DFT results

r2SCAN predicts that K2NaMnH6 [Fm-3m] (remark: the magnetic order is undecided) has a maximum local moment m_max of 1.59 μB, a saturation magnetic polarisation Js of 0.18 T and an energetic preference for ferromagnetism over the lowest-lying alternative ordering of 0.0 meV per magnetic atom.
r2SCAN+U predicts that SrCa2CuFe2O7 [P4/mmm] has a shear modulus of 60 GPa and a Young modulus of 157 GPa.
r2SCAN+rVV10 gives TaMgSbO6 [P-31m, No. 162] a formation energy of -2.5 eV atom⁻¹.
r2SCAN gives BaAgZnO3 [P1] a formation energy of -1.5 eV atom⁻¹.
r2SCAN+rVV10 gives the (103) surface of anti-Ruddlesden–Popper Ba4As2O [I4/mmm] (remark: perhaps lowered by a distortion) a surface energy per unit area of 0.6 J/m2.
r2SCAN+rVV10 predicts that the (001) surface of V3Te2 [I4/mmm] has an electron work function of 4.0 eV.
r2SCAN+U gives Ca2TiVO6 [P21/c] a bulk modulus B of 186 GPa.
r2SCAN gives a (120)-oriented surface of Pd4P [Pm, No. 6] a surface energy per unit area of 1.3 J/m2.
r2SCAN predicts that MnMg2H6 [Fm-3m, No. 225] has a mass per unit volume of 2.67 g/cc, an energy relative to competing phases of 31 meV atom⁻¹, an E_coh per atom of 2.50 eV atom⁻¹ and a DOS(EF) of 0.05 per eV per atom.
r2SCAN+rVV10 predicts that NiSb2Te5 [R-3m, No. 166] has a formation energy of -0.1 eV atom⁻¹.
r2SCAN+rVV10 gives SnBi2Te5 [C2, No. 5] a volume of 34 Å3/atom.
r2SCAN gives Be16PtIr4Ge3 [P-43m, No. 215] a formation energy of -0.3 eV atom⁻¹.
r2SCAN predicts that VO [C2/m] (no spin) has a mass per unit volume of 5.77 g/cc, an E_coh per atom of 5.89 eV atom⁻¹ and a DOS(EF) of 0.509 per eV per atom. When VO (Fm-3m) is measured, the cohesive energy is 1195 kJ/mol, or 6.193 eV per atom (heats of formation). When VO (rock-salt, Fm-3m) is measured, the density is 5.6 g/cm³ (stoichiometric VO1.00 with many lattice vacancies, pycnometry).
r2SCAN+rVV10 predicts that CoSb2Te5 [P-3, No. 147] has a formation energy of -0.1 eV atom⁻¹.
r2SCAN+rVV10 predicts that Ba3Mn4Zn4As4Te5 [I-4m2] has a maximum local moment m_max of 3.98 μB, a saturation magnetic polarisation Js of 0.00 T, an absolute spin polarisation at the Fermi level of 2 % and an energetic preference for ferromagnetism over the lowest-lying alternative ordering of -410 meV per magnetic atom.
r2SCAN gives a (201)-oriented surface of GaFe [P4/mmm, No. 123] a surface energy per unit area of 1.4 J/m2.
r2SCAN+rVV10 predicts that YMg2O2(PO4) [P212121] has a formation energy of -3.1 eV atom⁻¹.
r2SCAN predicts that MgSc5Si [C2/c, No. 15] (remark: the magnetic order is undecided) has a maximum local moment m_max of 0.30 μB, a saturation magnetic polarisation Js of 0.00 T, an absolute spin polarisation at the Fermi level of 0.00 % and an energetic preference for ferromagnetism over the lowest-lying alternative ordering of -3 meV per magnetic atom.
r2SCAN predicts that MoNbLiB6 [R3m, No. 160] has a formation energy of -0.6 eV atom⁻¹.
r2SCAN+U+rVV10 gives VSn2O6 [P2_1, No. 4] a mass per unit volume of 6.31 g/cc and an energy relative to competing phases of 19 meV atom⁻¹.
r2SCAN predicts that Rb2Ni(SO4)2·6H2O [P21/c] has a bulk modulus B of 29 GPa.
r2SCAN gives YbNaSiO4 [Pnma, No. 62] a formation energy of -3.1 eV atom⁻¹.
HSE06 predicts that Li3PO4 [I-42m, No. 121] has a calculated smallest valence-to-conduction band separation at the same k-point of 8.59 eV. When Li3PO4 (γ, Pnma) is measured, the band gap is 8.0 eV (single crystal).
PBEsol gives Pb2Ni3MnTi4Sb2 [Cmm2, No. 35] (remark: the magnetic order is undecided) a net spin moment of 0.0 μ_B/atom.
r2SCAN gives MnCo4Se8 [F-43m, No. 216] a volume of 19 Å3/atom.
r2SCAN+rVV10 predicts that NbAsO3 [C2/c] has a mass per unit volume of 5.27 g/cc, an energy relative to competing phases of 74 meV atom⁻¹ and an E_coh per atom of 5.87 eV atom⁻¹.
r2SCAN+U gives AlFeO3 [C2/m, No. 12] a bulk modulus B of 176 GPa.
r2SCAN+U+rVV10 predicts that Nb2VO7 [C2/c] has a mass per unit volume of 5.19 g/cc and an energy relative to competing phases of 36 meV atom⁻¹.
the learned potential PET-MAD, at its own relaxed structure and not DFT's gives NbN2 [Cmc21] an equilibrium volume predicted by a machine-learned interatomic potential of 12.28 Å3/atom, a MLFF-predicted E_form after MLFF relaxation of -0.702 eV atom⁻¹ and a formation energy with respect to competing phases, with relaxations and energies from the same ML interatomic potential of 263 meV atom⁻¹.
an optimally tuned hybrid (PBE-based, with a spin-orbit correction) gives TaYBa2O6 [I4/m, No. 87] a calculated difference between the minimum direct gap and the fundamental gap with the optimally tuned hybrid functional of 0.00 eV.
r2SCAN+rVV10 gives Pb3O2 [Cmme] a net spin moment of 0.0 μ_B/atom.
r2SCAN gives CdBaPF [P6_3mc, No. 186] a volume of 24 Å3/atom.